Calculated properties

CoO₆Si₂Sr (C2/c) by r²SCAN+U → crystal density 4.25 g/cm3, energy above the convex hull of competing phases 0 meV atom⁻¹
Cl₆CoK₂ (Fm3̄m) by GGA-PBE → crystal density 2.48 g/cm3, energy above the convex hull of competing phases -11 meV atom⁻¹, cohesive energy 2.90 eV atom⁻¹, N(EF) 1.18 per eV per atom